DFT results

We ran ωB97M-V//PBE0-D3(BJ) on the gas-phase reaction Al(C2H5)2Br → Al(C2H5) + CH3CH2Br (remark: not checked against measurements) and found that its ΔH_rxn at 298 K is 314.8 kJ mol⁻¹.

We ran B2GP-PLYP-D3(BJ)//ωB97X-D3(BJ) on gaseous Fe(allyl)2⁻ (quartet, anion of: bis(allyl)iron) (remark: a ground state's spin is unsure) and found that its electronic spin-state splitting E_doublet − E_quartet is -0.04 eV.

When EtI adsorbed on bare Ru(0001) (non-dissociative adsorption, θ = 0.99 nm⁻²) is calculated with r2SCAN+rVV10 (remark: this method missed its lab check; at best metastable, as a reacted form is lower in r2SCAN+rVV10), the binding energy to the surface (negative if bound) is -1.62 eV.

When a complex of a silicon vacancy and a nitrogen-on-carbon substitution in 4H-SiC (most stable geometry for each charge state) is calculated with HSE06 (remark: not checked against measurements), the variation in defect formation energy with Fermi level at the top of the valence band, charge state -2, isotropic volume change of -1.5% is 18 meV, the variation in defect formation energy with Fermi level at the top of the valence band, charge state -2, isotropic volume change of +1.5% is -33 meV, the E_form(ε_biax = -2%) − E_form(ε_biax = 0), (001) plane, q = -2, EF = EV is -172 meV, the E_form(ε_biax = +2%) − E_form(ε_biax = 0), (001) plane, q = -2, EF = EV is -351 meV, the ΔE_form (-1% strain, uniaxial stress ∥ [100], q = -2, EF at VBM, most stable orientation) is -180 meV and the ΔE_form (+1% strain, uniaxial stress ∥ [100], q = -2, EF at VBM, most stable orientation) is -128 meV.

We ran ωB97X-D3(BJ) on gaseous ZrCl3(NCO)⁻ (doublet, anion of: trichloro(isocyanato)zirconium) and found that its centre-to-ligand Zr–Cl distance is 2.423 Å, its distance between Zr and N is 2.117 Å, its minimum Cl-Zr-Cl angle is 101 degrees, its θ_max(Cl–Zr–Cl) is 131 degrees, its min ∠Cl-Zr-N is 99 degrees and its θ_max(Cl–Zr–N) is 129 degrees.

We ran PBEsol ΔSCF on r2SCAN geometries on interstitial H next to interstitial O in α-Al2O3 [R-3c] (charge -1, atom: O with 4 Al at 1.82 to 1.99 Å and 3 O at 2.08 to 2.23 Å, part of the defect) (remark: such values missed their lab check) and found that its O 1s core-level shift (CLS) referenced to the ideal bulk crystal is -1.81 eV.

When Br atom loss from gaseous SnClBr to form SnCl is calculated with B2GP-PLYP-D3(BJ)//ωB97X-D3(BJ) (remark: not checked against measurements), the bond dissociation energy D_0 is 3.39 eV.

We ran HSE06 on an antimony-on-gallium substitution in wurtzite GaN (M_tot = 1 μ_B at q = +1, M_tot = 0 μ_B at q = 0) (remark: one vibration describes it poorly; such barriers missed their lab check, and real ones can be far lower) and found that its classical electron capture barrier at charge +1 from the configuration coordinate diagram is 0.04 eV.

We ran r²SCAN on an O atom (neighbours Zn at 1.95 Å (which has 3 O), Zn at 1.98 Å (4 O), Zn at 2.10 Å (3 O), In at 2.22 Å (6 O), Zn at 2.41 Å (4 O); 2.23 Å from the defect) at an O vacancy holding one H (charge -1; as H on metal; the missing O was bonded to 4 Zn; nearest metals Zn at 1.3 Å, Zn at 1.7 Å, Zn at 1.7 Å, Zn at 2.8 Å and In at 3.3 Å) in In-Zn-O in the amorphous phase (In:Zn at. ratio 1:3) (remark: not checked against measurements; a learned potential made the glass; it may ionize in a larger cell; metals trap two of the electrons, and in HSE06 such forms are almost never as stable as charge +1; includes a lasting rearrangement of the glass; without the cell's charged background, about 0.2 eV higher per unit of positive charge; with the core hole its sign may differ) and found that its initial-state O 1s binding energy relative to the average for oxygen in the defect-free film is -0.22 eV and its defect-induced initial-state shift in the O 1s binding energy of the same atom is -0.45 eV.

We ran harmonic transition-state theory on rev-vdW-DF2 on Pt–CH2CHCH bond cleavage in adsorbed Pt(CH2CHCH) to give adsorbed fragments on Si-terminated PtSi(011) (lattice constants b < a < c) (remark: this method missed its lab check on barriers) and found that its log10 of the forward rate coefficient in s⁻¹ at 200 °C is 10.7, its log10 of the forward rate coefficient in s⁻¹ at 300 °C is 11.1, its log10 of the forward rate coefficient in s⁻¹ at 400 °C is 11.4 and its lg(k_rev/s⁻¹) at 300 °C, site-normalised, unit coverages is 11.3.

We ran LC-ωPBE-D3(BJ)/SMD//B3LYP-D4 on the aqueous cleavage of the Si-C bond of Si(OH)2F-CH2SiH3 (a cluster model of SiC or SiCO) by HF (3 further explicit waters, etchant at 1 mol/L, direct path with no adduct) (remark: this method missed its lab check; the change with temperature is unreliable) and found that its lg(k/s⁻¹) per bond from Eyring theory at 80 °C and c(etchant) = 1 mol/L is -11.7.

We ran ωB97M-V/SMD//B3LYP-D4 on the aqueous cleavage of the Si-O bond of Si(CH3)3-OSiH3 (a cluster model of a low-k organosilicate) by H2O2 (keeping its O-O bond) (associative pathway, 3 additional explicit waters, etchant concentration 1 mol/L) (remark: this method missed its lab check) and found that its ΔEel(separated reactants → reactant complex) is -27.2 kJ mol⁻¹, its electronic energy of the first transition state (Si–O bond formation with 2 hydrogen transfers) with respect to the isolated reactants is 75.5 kJ mol⁻¹, its electronic energy of the intermediate adduct with respect to the isolated reactants is 73.9 kJ mol⁻¹, its Eel(TS2, Si–O breaking and 2 H transfers) − Eel(separated reactants) is 75.2 kJ mol⁻¹ and its ΔEel(separated reactants → product complex) is -6.7 kJ mol⁻¹.

When a complex of a magnesium-on-silicon substitution and a carbon-on-silicon substitution in beta-Si3N4 (charge -2, C1 symmetry, local vibrational mode: the 2nd highest of 3 found about its light atoms) is calculated with RPBE at r2SCAN's lattice (remark: further local modes may be missing), the harmonic vibrational wavenumber is 1187 1/cm.

We ran PBEsol ΔSCF on r2SCAN+rVV10 geometries on a surface Hf atom (bonded to 6 O and H; 1.6 Å below the adsorbate-free surface's top heavy atom) beside the adsorbed product of the step O-Hf(NEtMe)3* → O-HfH(NEtMe)2* + MeN=CHMe (earlier: Hf(NEtMe)4 binds at O-H and loses NEtMe as HNEtMe) on hydroxylated monoclinic HfO2 (-111) facet with 2.3 terminal OH and 2.3 μ-OH groups per nm² (θ = 0.76 nm⁻²) (remark: its lab check passed, but had no case like this; its calibration, in a metal, may not carry over; the product may have lower forms; less sure for a transition metal in a compound) and found that its Hf 4f7/2 core-level binding energy (CLBE, from the surface's pre-adsorption vacuum level, aligned to one measured peak) is 20.92 eV.

We ran r2SCAN-D4//ωB97X-D3(BJ) on the gas-phase dissociative electron attachment e⁻ + Zn(allyl)Cl → ZnCl + allyl⁻ (remark: not checked against measurements) and found that its minimum energy thermochemically required for the reaction at 0 K is 1.90 eV.

When the gas-phase DEA reaction SiFCl + e⁻ → SiCl + F⁻ is calculated with B2GP-PLYP-D3(BJ)//ωB97X-D3(BJ) (remark: not checked against measurements), the minimum energy thermochemically required for the reaction at 0 K is 2.92 eV.